DFT results

At the DFT (r2SCAN) level, tetragonal Y2FeAgC (P4/mmm) shows a log moment slope with log volume of 1.13 and a hydrostatic bulk modulus of 98.2 GPa.